F-atom adlayer on NiSi(010) (Ni/Si-terminated), b<a<c, F areal density 5.2 nm⁻²
functional: rev-vdW-DF2
remark: this method missed its lab check on pure metals
average binding energy per F with μ_F = E(HF, g) − ½ E(H2, g), negative if exothermic: -1.59 eV

a layer of atomic F on the Co/Si-terminated CoSi2(110) surface, 9.9 F atoms/nm²
functional: BEEF-vdW on rescaled rev-vdW-DF2 geometries
remark: the same calculation in rev-vdW-DF2 missed its lab check on pure metals; the layer reconstructs the surface, and other reconstructions may be lower; metastable, as a structure with a displaced host atom lies lower
average binding energy per F with μ_F = E(HF, g) − ½ E(H2, g), negative if exothermic: -1.04 eV